Computed values

- reaction SiCl3* → SiCl2* + Cl* on Si-terminated ZrSi2(021) (axes c < a < b): harmonic transition-state theory on RPBE//rev-vdW-DF2 (remark: the barrier may be too low, as DFT didn't follow the whole path) 200 °C forward rate constant, log10(k/s⁻¹) 7.1, 300 °C forward rate constant, log10(k/s⁻¹) 8.0, 400 °C forward rate constant, log10(k/s⁻¹) 8.6, 300 °C reverse rate constant per site at unit coverages, log10(k/s⁻¹) 2.5
- a shorted capacitor of polar (Pca21) HfO2 (111) between N-ended WN(0001) electrodes, 6 cation planes thick, NiAs-type WN strained to fit the film, abrupt single-domain model, polarization counted from cubic fluorite: r²SCAN+rVV10 (remark: not checked against measurements; the electrode is strained by up to 5.0%; an electrode reconstructed) out-of-plane zero-field polarization of the structure at the film center, relative to cubic fluorite 39.1 μC/cm², electric displacement field at the center of the film 41.7 μC/cm², ε<sub>zz</sub> at the film center (relative to bulk at the same in-plane lattice) -0.1 %
- gaseous MoCl(CO), name: carbonylchloromolybdenum: B2GP-PLYP-D3(BJ)//ωB97X-D3(BJ) (remark: not checked against measurements) vertical ionization potential 8.43 eV, adiabatic ionization energy (AIE) 7.97 eV, vertical EA 1.04 eV, adiabatic electron affinity EA_ad 1.31 eV, vertical photodetachment energy of the anion 1.63 eV
- bare monoclinic WO3(001), surface W atom (bonded to 5 O; 2.4 Å below the surface's top heavy atom; one of 4 alike): PBEsol ΔSCF on r²SCAN+rVV10 geometries (remark: its lab check passed, but had no case like this; its calibration, in a metal, may not carry over; functionals disagree widely; less sure for a transition metal in a compound) binding energy E<sub>b</sub> of the tungsten 4f7/2 level with respect to the vacuum level on a scale anchored to one measured peak 41.37 eV
- thin melt-quenched TaN liner on CsCl-type IrAl(110), layer coverage 43 nm⁻², mean over 2 configurations, surface supercell area 101 Å²: r²SCAN + Boltzmann transport (remark: this method missed its lab check on pure metals; a learned potential made the layer; a wider cell would probably scatter more) complement of the specularity parameter, 1 - p (0 for specular scattering) 0.383, surface-scattering contribution to the resistivity–thickness product per surface, thick-film limit, averaged over current directions 16.63 μΩ cm nm, (ρ − ρ<sub>bulk</sub>)·d per surface of a thick film, current parallel to [001] 9.78 μΩ cm nm, (ρ − ρ<sub>bulk</sub>)·d per surface of a thick film, current parallel to [1-10] 23.26 μΩ cm nm
- beryllium–sulfur neutral-atom pair in isolation, lowest-energy state found, with respect to the isolated atoms: scalar-relativistic ωB97M-V (remark: not checked against measurements) E<sub>int</sub> at R = 0.7 Å 73.96 eV, E<sub>int</sub> at R = 0.8 Å 49.24 eV, E<sub>int</sub> at R = 0.9 Å 33.08 eV, E<sub>int</sub> at R = 1 Å 21.14 eV, E<sub>int</sub> at R = 1.1 Å 12.21 eV, E<sub>int</sub> at R = 1.2 Å 5.923 eV
- wurtzite AlN, Fe incorporated on the Al sublattice (Fe<sub>Al</sub>), neutral defect with 5 unpaired electrons, concentration 1 × 10²⁰ cm⁻³, directionally averaged: HSE06 (partly with r²SCAN force constants) + T-matrix and Boltzmann transport (remark: the same calculation in r2SCAN missed its lab check; leaves out scattering by the defect's spin or reorientation) κ<sub>ph</sub> at 300 K for a 20 nm phonon-boundary scattering length 30.9 W/(m·K), κ<sub>ph</sub> at 300 K for a 100 nm phonon-boundary scattering length 68.0 W/(m·K), κ<sub>ph</sub> at 300 K for a 1000 nm phonon-boundary scattering length 123 W/(m·K)
- amorphous AlF3, ligand transfer F* + HCl → Cl* + HF, which hands Cl to a top Al atom (originally bonded to 5 F), 1.39 nm² cell: r²SCAN+rVV10 (remark: one site of one small amorphous model) r(Cl-Al) at the TS, bond formed 2.42 angstrom, r(H-F) at the TS, bond formed 1.21 angstrom, r(H-Cl) at the TS, bond broken 1.50 angstrom, r(F-Al) at the TS, bond broken 1.80 angstrom, ω<sub>imag</sub> at the TS, lower bound on its absolute value 311 cm⁻¹
- gaseous WF5(SMe), name: pentafluoro(methanethiolato)tungsten: ωB97M-V//ωB97X-D3(BJ) proportion of S 3p character in the vertically ionised molecular orbital 72 %, proportion of W 5d character in the vertically ionised molecular orbital 11 %, proportion of F 2p character in the vertically ionised molecular orbital 9 %, proportion of H 1s character in the vertically ionised molecular orbital 5 %, RMS radius of the vertically ionized orbital 1.6 angstrom
- β-Si<sub>3</sub>N<sub>4</sub> (P6<sub>3</sub>/m, No. 176), O incorporated on the N sublattice (O<sub>N</sub>), N site, CN = 3 (Si), d<sub>avg</sub> = 1.74 Å, M = 1 μB (q = -2), 0 μB (q = -3), metastable at q = -3: hybrid DFT (HSE06) (remark: it has rearranged away from the named sites; one charge is never the lowest (negative U); such barriers missed their lab check, and real ones can be far lower) classical electron-capture energy barrier from the crossing of the configuration-coordinate curves, initial charge -2 0.03 eV, Marcus-theory energy barrier to electron capture, initial charge -2 0.02 eV
- HCl on the (101) surface of α-cristobalite SiO<sub>2</sub> carrying 4.9 Si–CH<sub>3</sub> groups per nm², associative (non-dissociative) adsorption at 0.61 nm⁻²: r²SCAN+rVV10 surface distortion energy 0.03 eV, ΔE<sub>def</sub> of the adsorbate 0.01 eV, interaction energy of the deformed adsorbate and surface -0.37 eV, nonlocal vdW term of the adsorption energy -0.11 eV, zero-point energy change upon adsorption (ΔZPE) 0.05 eV, maximum adsorbate vibrational wavenumber (harmonic approximation) 2615 cm⁻¹
- In and La co-doped wurtzite AlN (4.17% and 4.17% of cation sites, respectively), zero external stress, random alloy modelled by one Al<sub>44</sub>In<sub>2</sub>La<sub>2</sub>N<sub>48</sub> SQS: r²SCAN+rVV10 mean Z* of Al normal to the c axis 2.56 e, mean Z*<sub>33</sub> of Al (3 ∥ c) 2.71 e, mean Z* of In normal to the c axis 2.66 e, mean Z*<sub>33</sub> of In (3 ∥ c) 2.71 e, mean Z* of La normal to the c axis 3.77 e, mean Z*<sub>33</sub> of La (3 ∥ c) 3.87 e
- amorphous In-Ga-Zn oxide (In:Ga:Zn = 2:1:2), In atom (bonded to 5 O; 3.55 Å from the defect) at interstitial H (charge -1; as H on metal; nearest metals Zn at 1.8 Å, In at 1.9 Å, Zn at 2.4 Å, In at 3.3 Å and Zn at 3.4 Å): DFT (r2SCAN) (remark: such values missed their lab check, which had only other elements; a learned potential made the glass; usually not the lowest form at this charge) ¹¹⁵In NQCC (C_Q) 208 MHz, asymmetry η<sub>Q</sub> of the quadrupole coupling tensor 0.66
- diamond cubic Si, substitutional Cl (Cl<sub>Si</sub>): hybrid DFT (HSE06) (remark: a charge may not be stable) most positive stable charge 2 e
- free-standing ZrO<sub>2</sub> slab (parent phase: tetragonal P42/nmc, orientation: (100), cation layers: 8), 1 O removed from each face of the 37 Å² slab cell with 2 F added for each one, indexed using cell edges of 3.6, 3.6 and 5.2 Å: r²SCAN+rVV10 (remark: not checked against measurements; it may have no barrier to the lower form; only metastable) average net cation charge from Bader analysis in cation layer 1 from the surface, mean of both surfaces 2.67 e, average net cation charge from Bader analysis in cation layer 2 from the surface, mean of both surfaces 2.69 e, average net cation charge from Bader analysis in cation layer 3 from the surface, mean of both surfaces 2.68 e, average net cation charge from Bader analysis in cation layer 4 from the surface, mean of both surfaces 2.69 e
- gas-phase dissociative ionization e⁻ + GaMe2Cl → GaMeCl + CH3⁺ + 2 e⁻: r²SCAN-D4//ωB97X-D3(BJ) (remark: not checked against measurements) thermochemical onset at 0 K 13.09 eV
- In-Ga-Zn oxide (amorphous, 10:1:1 metal atomic ratio), In atom (bonded to 6 O; 2.73 Å from the defect) at interstitial H (charge -1; as H on metal; nearest metals In at 1.8 Å, In at 2.7 Å, In at 2.7 Å, In at 3.1 Å and In at 3.1 Å): DFT (r2SCAN) (remark: not checked against measurements; a learned potential made the glass; usually not the lowest form at this charge; without the cell's charged background, about 0.2 eV higher per unit of positive charge; with the core hole its sign may differ) In 1s XPS binding energy shift (initial-state approximation) referenced to the mean of all In sites in the defect-free film -0.08 eV, In 1s BE shift (initial state only, same atom, defective minus pristine) 0.09 eV
- amorphous Ga<sub>2</sub>O<sub>3</sub>, O atom (bonded to 3 Ga; 3.20 Å from the defect) at interstitial H (charge -1; as a hydroxyl; nearest metals Ga at 2.4 Å, Ga at 2.5 Å, Ga at 2.5 Å, Ga at 2.6 Å and Ga at 2.9 Å): DFT (r2SCAN) (remark: not checked against measurements; a learned potential made the glass; metals trap two of the electrons, and in HSE06 such forms are almost never as stable as charge +1; without the cell's charged background, about 0.2 eV higher per unit of positive charge; with the core hole its sign may differ) O 1s XPS binding energy shift (initial-state approximation) referenced to the mean of all O sites in the defect-free film -0.07 eV, O 1s BE shift (initial state only, same atom, defective minus pristine) -0.51 eV
- W(110)-(2×1)-O (0.5 ML, threefold hollow sites), reaction Hf(NMe2)4 → C8H23HfN4* + H* (by C-H scission, on the surface's metal atoms; Hf(NMe2)4 = tetrakis(dimethylamido)hafnium), surface cell area 1.13 nm²: rev-vdW-DF2//r²SCAN+rVV10 (remark: not checked against measurements) ΔE<sub>r</sub> for forming the adsorbed products from the non-interacting reactants -2.18 eV
- HfO<sub>2</sub>, polar orthorhombic Pca21 structure, O sublattice 1.56% vacant with no charge compensation, constrained to polar-phase (111) (ε<sub>biaxial</sub> = +2%), own most stable orientation, Hf<sub>32</sub>O<sub>63</sub> per cell: DFT-PBEsol (remark: not checked against measurements) shortest pseudocubic lattice parameter 5.059 angstrom, length of the middle pseudocubic axis 5.066 angstrom, longest pseudocubic lattice parameter 5.272 angstrom
- beta-LiPb (Pm-3m, No. 221), r2SCAN-optimized geometry: hybrid DFT (HSE06) (remark: the lattice has imaginary phonons at 295 K in one or more functionals) average carrier speed at the Fermi level 16.5 ×10⁵ m/s
- InGaZnO<sub>4</sub> (P2/m, No. 10), N–vacancy defect pair (N<sub>O</sub>–V<sub>O</sub>), ordered-cation model, one O site coordinated by 2 Ga and 2 Zn at 2.03 Å on average, another O site by 3 In and 1 Zn at 2.12 Å on average, total magnetization 0 μB (q = +3) and 1 μB (q = +2): DFT (r2SCAN) (remark: one charge is never the lowest (negative U); the pair isn't bound at some charges; an unsure charge correction; one charge would lose its carrier to a band; this method missed its lab check) ε(3+/2+) − E<sub>v</sub> -0.47 eV, E<sub>c</sub> − ε(3+/2+) 2.26 eV
- In-O cleavage reaction in the wet etch of In silicate by aqueous OH⁻ (model cluster In(OH)<sub>2</sub>(H<sub>2</sub>O)-OSi(OH)<sub>3</sub>), extra explicit H2O: 3, etchant: 1 mol/L, reaction type: hydrolysis: LC-ωPBE-D3(BJ)/SMD//B3LYP-D4 (remark: this method missed its lab check; the metal has fewer neighbors than in many solids, so may react far more easily than its film; the metal may hold too few waters; ωB97M-V's barriers on metals are below measured ones; forms with a further bridge, which can be much lower, were left out) activation free energy at 25 °C (largest rise from the reactants or any earlier minimum) 20.3 kJ mol⁻¹, common logarithm of the transition-state theory (TST) rate per bond per second in 1 molar etchant at 25 °C 9.2
- zinc-blende AlN doped with 6.25% Be on the cation sublattice and compensated by 2.08% vacancies on the N sublattice, zero external stress, random alloy modelled by one Al<sub>45</sub>Be<sub>3</sub>N<sub>47</sub> SQS: r²SCAN+rVV10 cell volume divided by the number of cation sites 20.64 Å^3
- Al<sub>2</sub>O<sub>3</sub> film on the Al<sub>0.25</sub>Ga<sub>0.75</sub>N(0001) substrate, O atom (bonded to 3 Al at 1.78 to 2.00 Å; 6.4 Å from the defect's centre; 5.0 Å into the amorphous Al2O3 from the interface at the Ga face (0001) of Al0.25Ga0.75N) at an O vacancy (charge +1; spin moment 1 μB; 3.2 Å into the amorphous Al2O3 from the interface at the N face (000-1) of Al0.25Ga0.75N) in a stack: hybrid DFT (HSE06) (remark: one small model of the interface; the glass has partly ordered) ground-state IAO charge of O -0.90 e
- pristine NiAl(110), surface Al atom (bonded to 6 Ni and 3 Al, and to Cl of the adsorbate; 0.1 Å above the adsorbate-free surface's top heavy atom; one of 4 alike) beside intact adsorbed TiCl4, coverage = 1.08/nm2: r²SCAN ΔSCF on r²SCAN+rVV10 geometries (remark: its lab check passed, but had no case like this) binding energy offset of the aluminum 2p3/2 photoemission peak from the substrate's own peak 0.41 eV, Al 2p3/2 initial-state shift vs. the substrate line 0.54 eV, final-state contribution to the Al 2p3/2 core-level shift relative to the substrate peak -0.13 eV
- a free-standing (100) film of 8 cation layers cut from rock salt (Fm-3m) MgO, 2×2 cell, with 1 × (O replaced by 2 Cl) on each face per 35 Å² cell: r²SCAN+rVV10 (remark: not checked against measurements; the k-mesh can miss a band edge) ionisation energy (mean of both faces) 7.92 eV, electron affinity averaged over both surfaces 3.50 eV, calculated bandgap (counting any surface states) 4.42 eV
- substitutional Ti at the Al site 2.5 Å below the Al/Sc-terminated Al<sub>3</sub>Sc(111) surface: rev-vdW-DF2 height h of Ti above the top atoms of the bare surface -2.45 angstrom, Ti displacement from the ideal lattice site 0.06 angstrom, closest titanium–aluminum contact distance 2.83 angstrom, closest titanium–scandium contact distance 2.89 angstrom, q<sub>Bader</sub>(Ti) 0.57 e, largest shift in a host atom's position 0.11 angstrom
- Sr5Al9 (R-3m), r2SCAN structure: LAK G/A (ballistic) across (0001) 0.121 ×10¹⁵ S/m², G/A (ballistic) across (10-10) 0.334 ×10¹⁵ S/m², G/A (ballistic) across (11-20) 0.339 ×10¹⁵ S/m², G/A (ballistic) across (10-11) 0.332 ×10¹⁵ S/m²
- gaseous [Cu(NH2)]2: PBE0-D3(BJ) electric dipole moment 0.00 D, HOMO eigenvalue -5.30 eV, calculated E<sub>gap</sub> (HOMO-LUMO) 3.93 eV, vibrational zero-point energy 138.1 kJ mol⁻¹, molar entropy under standard conditions of pressure, 298 K 321 J/(mol K), harmonic IR peak position of the most intense band 697 cm⁻¹
- wurtzite CoO(0001) with 5.7 bridging OH per nm² (a model of cobalt's native oxide), acetylacetone (enol) adsorbed, 1.40 nm² cell, gas at 10 Pa: transition-state theory on HSE06-D3(BJ)//r²SCAN+rVV10 (remark: not checked against measurements) log10 of the fractional coverage of physisorbed or chemisorbed intact molecules in equilibrium with the gas at 250 °C, not counting reactions -7.4
- zinc-blende AlP (F-43m, No. 216), Ti incorporated on the Al sublattice (Ti<sub>Al</sub>), dopant-favourable growth limit, (Δμ_Ti, Δμ_Al) = (-1.31, -0.16) eV with respect to the elements: r²SCAN with HSE06 band edges (remark: not checked against measurements) defect formation energy at the valence band maximum (q = +1) 0.71 eV, defect formation energy at the valence band maximum (q = 0) 2.03 eV, defect formation energy at the valence band maximum (q = -1) 4.22 eV, formation energy (E<sub>F</sub> = E<sub>g</sub>/2) 1.85 eV